DFT results

We ran DFT-r2SCAN on La₂ScPd₃Ge₄ (No. 115) and found that its real part of the dielectric function at 633 nm is 0.62 and its absorptive part ε2 of the complex permittivity for 633 nm light is 15.

We ran r2SCAN+rVV10 shifted to the HSE06 gap on C₆H₁₆I₂N₂Pt (No. 15) and found that its zero-frequency electronic refractive index is 1.86, its electronic dielectric constant is 3.47, its refractive index n (λ = 589 nm) is 1.92, its double refraction at long wavelengths is 0.179, its birefringence at a wavelength of 589 nm is 0.219 and its V-number is 21.